Calculated properties

Compound; Symmetry; Case; Method; Result
tetragonal Mn5WSc4; #123; -; PET-OMat-S (machine-learned potential); "Hill shear modulus 50.23 GPa; VRH Young's modulus 123.3 GPa; single-crystal elastic constant C11 209.5 GPa; single-crystal elastic constant C12 72.10 GPa; single-crystal elastic constant C13 51.85 GPa; single-crystal elastic constant C33 59.44 GPa"
tetragonal VTl2SCl5; #107; -; PET-MAD-S 1.6 (machine-learned potential); "Hill shear modulus 12.51 GPa; VRH Young's modulus 31.47 GPa; single-crystal elastic constant C11 47.86 GPa; single-crystal elastic constant C12 4.60 GPa; single-crystal elastic constant C13 14.91 GPa; single-crystal elastic constant C33 31.08 GPa"
tetragonal CoRu3WTi3; #99; -; CHGNet 0.3.0 (machine-learned potential); "Hill shear modulus 22.48 GPa; VRH Young's modulus 65.05 GPa; single-crystal elastic constant C11 230.5 GPa; single-crystal elastic constant C12 197.8 GPa; single-crystal elastic constant C13 185.4 GPa; single-crystal elastic constant C33 232.0 GPa"
rhombohedral CrCoY2O6; #148; -; DFT-PBEsol; "Hill shear modulus 82.30 GPa; VRH Young's modulus 218.2 GPa; single-crystal elastic constant C11 356.8 GPa; single-crystal elastic constant C12 188.2 GPa; single-crystal elastic constant C13 135.7 GPa; single-crystal elastic constant C33 277.0 GPa"
orthorhombic Zr3Se; #63; in the Ti3Se lattice; MACE-MPA-0 (machine-learned potential); "Hill shear modulus 75.31 GPa; VRH Young's modulus 210.1 GPa; Poisson's ratio from the Hill-averaged bulk and shear moduli 0.395; polycrystalline longitudinal elastic wave velocity vl 6.969 km/s; S-wave velocity of the polycrystalline material 2.906 km/s; Debye temperature ΘD from the average sound velocity 385.1 K"
triclinic Ca2Se3; #2; -; DFT (LDA); "Hill shear modulus 20.50 GPa; VRH Young's modulus 54.11 GPa; Poisson's ratio from the Hill-averaged bulk and shear moduli 0.320; polycrystalline longitudinal elastic wave velocity vl 4.245 km/s; S-wave velocity of the polycrystalline material 2.185 km/s"
hexagonal LiICl2; #194; -; MACE-MPA-0 (machine-learned potential); "Hill shear modulus 9.97 GPa; VRH Young's modulus 26.44 GPa; single-crystal elastic constant C11 24.50 GPa; single-crystal elastic constant C12 16.26 GPa; single-crystal elastic constant C13 12.40 GPa; single-crystal elastic constant C33 146.1 GPa"
orthorhombic Hg4Pd3; #71; -; MACE-MPA-0 (machine-learned potential); "Hill shear modulus 17.09 GPa; VRH Young's modulus 48.01 GPa; Poisson's ratio from the Hill-averaged bulk and shear moduli 0.404; polycrystalline longitudinal elastic wave velocity vl 2.747 km/s; S-wave velocity of the polycrystalline material 1.101 km/s; Debye temperature ΘD from the average sound velocity 139.4 K"